Calculated properties

## Si0.5Ge0.5(100)-(2×1), with one H on each dimer atom, reaction Si-H* + RuCp2 → Si-Ru(C5H5)* + CpH (with further changes of bonds; RuCp2 = bis(cyclopentadienyl)ruthenium), 1.22 nm² cell, gas at 10 Pa
transition-state theory on optB88-vdW//r2SCAN+rVV10 results
remark: r2SCAN+rVV10 missed its lab check on sticking probabilities; one random arrangement of the alloy
Arrhenius activation energy at 250 °C, relative to the adsorbed state: 1.65 eV
log k (base 10, k in s⁻¹) for the surface reaction from the adsorbed state at 250 °C: -3.1
lg(k_rev/s⁻¹), T = 250 °C: 12.1
log10 of the reaction probability per surface collision at 250 °C: -13.7

## HfO2(-111) (monoclinic, hydroxylated, terminal OH 2.3/nm², bridging OH 2.3/nm²), HfCl4 adsorbed on a full inhibitor layer of butanethiol (bound by BuSH + OH* → C4H9S* + H2O; 3.8 per nm²), less one molecule per cell,, 1.31 nm² cell
transition-state theory on r2SCAN+rVV10 results
remark: not checked against measurements; with estimated vibrations
activation energy for molecular desorption from the Arrhenius equation at 250 °C: 1.96 eV
lg(A/s⁻¹) for desorption of the undissociated molecule, T = 250 °C: 18.4
log10[k_des,mol (s⁻¹)] at 150 °C: -5.0
log10[k_des,mol (s⁻¹)] at 250 °C: -0.5
log10[k_des,mol (s⁻¹)] at 350 °C: 2.6

## clean (110) facet of W, HfCl4 adsorbed on a full inhibitor layer of imidazole (bound by imidazole → C3H3N2* + ½ H2; 6.1 per nm²), 1.48 nm² cell
transition-state theory on r2SCAN+rVV10 results
remark: not checked against measurements; with estimated vibrations
activation energy for molecular desorption from the Arrhenius equation at 250 °C: 1.09 eV
lg(A/s⁻¹) for desorption of the undissociated molecule, T = 250 °C: 18.3
log10[k_des,mol (s⁻¹)] at 150 °C: 5.3
log10[k_des,mol (s⁻¹)] at 250 °C: 7.8
log10[k_des,mol (s⁻¹)] at 350 °C: 9.5

## (OH + H)/Si(100)-(2×1) (1 OH and 1 H per dimer, all OH on the same side of the row), reaction O-[C3H9Si]* + MoCl5 → O-MoCl4* + [C3H9Si]Cl at a full inhibitor layer of (dimethylamino)trimethylsilane (bound by SiMe3(NMe2) + H* → SiC3H9* + C2H7N; 3.4 per nm²), less one molecule per cell,, 1.18 nm² cell
rev-vdW-DF2//r2SCAN+rVV10 results
remark: not checked against measurements
reaction energy from the separated reactants to the adsorbed products: -0.75 eV
ΔE, separated reactants → separated products: -0.69 eV

## a-SiO2 (4.1 OH/nm²), reaction O-H* + MoCl5 → O-MoCl4* + HCl at a full inhibitor layer of octylphosphonic acid (bound by OctPO3H2 + OH* → PC8H18O3* + H2O; 4.1 per nm²), less one molecule per cell,, 1.45 nm² cell
r2SCAN+rVV10 results
remark: not checked against measurements; an unconfirmed saddle; one patch of a glass that a learned potential made; the reference layer relaxed to a lower form; the slab has a lower form
saddle-point energy relative to the isolated reactants: 0.35 eV
E_a from the adsorbed state: 1.12 eV
inhibitor-induced shift in transition-state energy (inhibited minus uninhibited surface, each at its best site): 0.76 eV

## clean (0001) facet of Ru, reaction Hf(NMe2)4 → Hf(NMe2)3* + NMe2* (Hf(NMe2)4 = tetrakis(dimethylamido)hafnium) at a full inhibitor layer of phenol (bound by phenol → C6H5O* + ½ H2; 2.5 per nm²), 1.57 nm² cell
optB88-vdW//r2SCAN+rVV10 results
remark: not checked against measurements; from a constrained structure, not a true saddle; the inhibitors move aside, over an unknown barrier
saddle-point energy relative to the isolated reactants: 0.64 eV
E_a from the adsorbed state: 1.66 eV
inhibitor-induced shift in transition-state energy (inhibited minus uninhibited surface, each at its best site): 3.20 eV

## clean TiN(100), tricarbonyl(cycloheptatriene)molybdenum adsorbed on a full inhibitor layer of ethanol (bound by EtOH → C2H5O* + ½ H2; 6.7 per nm²), 1.78 nm² cell, gas at 10 Pa
transition-state theory on rev-vdW-DF2//r2SCAN+rVV10 results
remark: not checked against measurements; its electronic state is in doubt; with estimated vibrations
log10 θ_eq of the intact molecule at 250 °C, neglecting reactions: -11.0

## amorphous Si3N4 bearing 4.3 fluorine atoms and 4.3 NH groups per square nanometer, reaction N-H* + Ru(EtCp)2 → N-Ru(EtCp)* + EtCpH (Ru(EtCp)2 = bis(ethylcyclopentadienyl)ruthenium), 1.16 nm² cell, gas at 10 Pa
transition-state theory on r2SCAN+rVV10 results
remark: not checked against measurements; its edge-sharing tetrahedra may be unusually reactive; one patch of a glass that a learned potential made; the slab has a lower form
E_A (Arrhenius) for volatile product desorption at 250 °C: 1.66 eV
log10 of the pre-exponential of the product desorption step in s⁻¹ at 250 °C: 19.6
log10 of the desorption rate constant of the gaseous product in s⁻¹ at 250 °C: 3.6

## Cu2O(100) (5.6 bridging OH/nm², a model of copper's native oxide) after O-H* + MoOF4 → O-MoOF3* + HF, with its product in place, reaction MoOF3* + H2 → MoHF3(OH)*, 1.43 nm² cell, gas at 10 Pa
transition-state theory on optB88-vdW//r2SCAN+rVV10 results
remark: not checked against measurements; the precursor's own reaction is doubtful; with estimated vibrations
log k (base 10, k in s⁻¹) for the surface reaction from the adsorbed state at 250 °C: -5.6

## Mo(110)-(2×1)-O (0.5 ML, threefold hollow sites), reaction Ru(EtCp)2 → C14H17Ru* + H* (by C-H scission, on the surface's metal atoms; Ru(EtCp)2 = bis(ethylcyclopentadienyl)ruthenium) at a full inhibitor layer of (dimethylamino)trimethylsilane (bound by SiMe3(NMe2) → SiC3H9* + C2H6N*; 1.1 per nm²), 1.82 nm² cell, gas at 10 Pa
transition-state theory on optB88-vdW//r2SCAN+rVV10 results
remark: not checked against measurements; an unconfirmed saddle; the inhibitors move aside, over an unknown barrier; with estimated vibrations
Arrhenius activation energy at 250 °C, relative to the adsorbed state: 1.32 eV
log k (base 10, k in s⁻¹) for the surface reaction from the adsorbed state at 250 °C: 0.8
lg(k_rev/s⁻¹), T = 250 °C: 10.1
log10 of the reaction probability per surface collision at 250 °C: -8.0

## clean (111) facet of Cu, dicarbonyl(cyclopentadienyl)cobalt adsorbed on a full inhibitor layer of aniline (bound by aniline → C6H6N* + ½ H2; 5.4 per nm²), 1.48 nm² cell
r2SCAN+rVV10 results
remark: not checked against measurements
energy of molecular adsorption, with negative values meaning bound: -0.42 eV

## amorphous MoO3 with 4.1 OH/nm² (model of the native oxide on Mo), reaction O-H* + Ru(PhEt)(Et-chd) → O-Ru(PhEt)(Et-chd·H)* (Ru(PhEt)(Et-chd) = (1-ethyl-1,4-cyclohexadiene)(ethylbenzene)ruthenium), 1.46 nm² cell
HSE06-D3(BJ)//r2SCAN+rVV10 results
remark: r2SCAN+rVV10 missed its lab check on barriers; a lower path may exist; from a constrained structure, not a true saddle; one patch of a glass that a learned potential made
E_a from the adsorbed state: 2.26 eV
saddle-point energy relative to the isolated reactants: 0.06 eV

## hydroxylated w-ZnO(0001) with 5.6 bridging OH nm⁻², reaction HfCl4 → HfCl3* + Cl* at a full inhibitor layer of butanethiol (bound by BuSH + OH* → C4H9S* + H2O; 5.5 per nm²), 1.44 nm² cell
rev-vdW-DF2//r2SCAN+rVV10 results
remark: not checked against measurements; in the adsorbed product the ligand only bridges to the surface; other bonds change too; the polar slab has an unscreened field
reaction energy from the separated reactants to the adsorbed products: 1.98 eV

## a-Al2O3 (7.2 OH/nm²), reaction MoCl5 → MoCl4* + Cl* at a full inhibitor layer of phenylphosphonic acid (bound by PhPO3H2 + OH* → PC6H6O3* + H2O; 3.6 per nm²), 1.11 nm² cell, gas at 10 Pa
transition-state theory on r2SCAN+rVV10 results
remark: not checked against measurements; a higher saddle may lie on the way; an unconfirmed saddle; one patch of a glass that a learned potential made; the product can fall back, so it assumes a further step that takes 1 s; the slab has a lower form; with estimated vibrations
base-10 logarithm of the per-site net rate in s⁻¹ at 250 °C, assuming no competing reactions: -22.2
base-10 logarithm of the per-site net rate in s⁻¹ at 400 °C, assuming no competing reactions: -20.2
base-10 logarithm of the per-site net rate in s⁻¹ at 550 °C, assuming no competing reactions: -19.0

## clean (111) facet of Pt, reaction C4H10O3P* + H2O → BuPO3H2 + OH* at a full inhibitor layer of butylphosphonic acid (bound by BuPO3H2 → PC4H10O3* + ½ H2; 4.8 per nm²), 1.67 nm² cell
RPBE//r2SCAN+rVV10 results
remark: r2SCAN+rVV10 missed its lab check on layers' densities and losses; other bonds change too
ΔE, separated reactants → separated products: 0.60 eV
E_des of the gaseous product: -0.48 eV

## disordered RuO2 layer on Ru(0001), with 3.8 OH per nm² (a model of ruthenium's native oxide), reaction Mo(NMe2)4 → C8H23MoN4* + H* (by C-H scission; Mo(NMe2)4 = tetrakis(dimethylamido)molybdenum), 1.57 nm² cell
optB88-vdW//r2SCAN+rVV10 results
remark: not checked against measurements; a structure isn't fully relaxed; its electronic state is in doubt; one patch of a glass that a learned potential made
ΔE_rxn (separated reactants → adsorbed products, surface annealed): -2.97 eV